crystal  case  method  remark  lower bound on log10(r_uptake on Mo(110) / r_uptake on SiOCH) at 400 °C  lower bound on log10(r_uptake on Mo(110) / r_uptake on SiOCH) at 550 °C  orders of magnitude by which uptake on Mo(110) is faster than on SiOCH at 400 °C, upper limit  orders of magnitude by which uptake on Mo(110) is faster than on SiOCH at 550 °C, upper limit
bare Mo(110) versus methylated amorphous SiO2 (a model of SiOCH), with 2.8 Si-CH3 and 1.4 OH per nm²  initial uptake of MoCl5 after the inhibitor aniline (100 Pa; a full layer wherever it stays), precursor at 10 Pa  transition-state theory on r2SCAN+rVV10 (no better than guessing on published processes)  this method missed its lab check on sticking probabilities; first steps on ideal surfaces, not a film's selectivity; one patch of a glass that a learned potential made; the limits are for a further step that takes 1 s or no time; the slab may have a lower form; this approach missed its lab check on selectivity; uptake on SiOCH is rough  1.9  1.6  3.7  3.9